Calculated properties

MoSeTe, 2D slab; HSE06@PBE (remark: doubtful); electron affinity 3.8 eV
CsRbSnI<sub>6</sub> (space group F-43m, #216), under uniaxial strain of +2.25% in the [111] direction, other dimensions fixed; PET-OMAD-S+D3(BJ) (machine-learned potential); energy relative to the unstrained cell 1.910 meV/atom; uniaxial stress, positive in tension 0.692 GPa
MnNiSb<sub>2</sub> (space group P-3m1, #164); SevenNet-l3i5 (machine-learned potential) (remark: not the ground state); volume 19 Å³ per atom
Li<sub>2</sub>NbBiO<sub>6</sub> (space group R-3, #148), -1.5% [0001] uniaxial strain; PET-OMAD-S (machine-learned potential); volume 11 Å³ per atom